Simulation summary

| Compound | Space group | System | Theory | Remark | Result |
|---|---|---|---|---|---|
| HfSTe | - | two-dimensional crystal, +2% in-plane biaxial strain | PBEsol | doubtful | ionization potential 4.80 eV |
| Ta3Ti | Fm-3m | (110) surface, 7.0 Å film | PET-OMAD-S (machine-learned potential) | - | surface energy 2.31 J/m² |
| PtCuAl3 | P-3m1, #164 | - | rSCAN | - | density of states within about 0.4 eV of the Fermi level 0.171 states/eV per atom |
| Co9Cu (010) | Amm2, #38 | 12.5 Å thick layer | LDA | - | calculated band gap 0.00 eV |
| Y2O2Te | I4/mmm, #139 | - | SevenNet-0 (machine-learned potential) | - | volume 19.7 Å³ per atom |
| B2 LiHg | - | H_i[0], supercell of 32 atoms | r²SCAN | - | largest shift of a host atom 0.310 Å |
| ZrTiN2 (110) | P4/mmm, #123 | 11.1 Å thick layer | PBE | - | work function 2.43 eV |
| Cs2PdI6 (100) | I4/mmm, #139 | 13.8 Å thick layer | HSE06@PBE | - | ionization potential 6.59 eV |
| rock-salt PbS | Fm-3m | (001) surface, 11.7 Å film | LDA | - | mean distance to the nearest neighbour 2.717 Å; distance between the film's outermost nuclei 8.665 Å; shortest distance between two atoms 2.709 Å |
| ε-Au3In | - | - | vdW-DF-cx | - | density of states within about 0.2 eV of the Fermi level 0.312 states/eV per atom |
| Sc3In2N5 (100) | C2/m, #12 | 14.0 Å thick layer | PBEsol | - | electron affinity 3.58 eV |
| W2MoS6 | Cm, #8 | two-dimensional crystal, 2L | HSE06@PBE | - | calculated band gap 1.85 eV |
| NaAgCo2O4 | P-1, #2 | - | revPBE | - | volume 10.6 Å³ per atom |
| tetragonal SnO | - | Ga_Sn, 1 out of 16 | LDA | - | density of states within about 0.4 eV of the Fermi level 0.099 states/eV per atom |
| CoNiAs2 | Pmma | - | PBEsol | - | density of states within about 0.4 eV of the Fermi level 0.633 states/eV per atom |
| KYF4 (11-20) | R-3m, #166 | 6.0 Å thick layer | PBE | - | surface energy 0.32 J/m² |
| PtTe | R-3m, #166 | Pt_i[0], Te-rich environment, 28 atoms per supercell | PBE | doubtful: it includes the strain energy of another functional's geometry | defect formation energy 1.51 eV |
| AlBN2 (11-20) | P3m1, #156 | 7.1 Å thick layer | PBE | - | surface energy 1.03 J/m² |
| Mg3ZnO4 | Pm-3m, #221 | Al_Zn, 1 out of 8 | PET-OMat-S (machine-learned potential) | - | substitution energy -2.35 eV |
| YTaO4 | I-4m2 | (100) surface, 6.0 Å film | HSE06@PBE | - | electron affinity 3.25 eV |
| Ag (001) | - | 6.1 Å thick layer | WC | - | density of states within about 0.2 eV of the Fermi level 0.341 states/eV per atom |
| LaScNb2O8 | I-4, #82 | - | SevenNet-l3i5+D3(BJ) (machine-learned potential) | - | volume 12.6 Å³ per atom |
| brucite-type H2ZnO2 | - | two-dimensional crystal, 2L | HSE06@PBE | - | electron affinity 1.17 eV |
| MoW3S8 | Imm2 | neutral S vacancy (site 3 of 4), 24-atom cell | PBE+D3(BJ) | - | mean outward shift of the defect site's first shell of neighbours -0.031 Å; largest shift of a host atom 0.041 Å |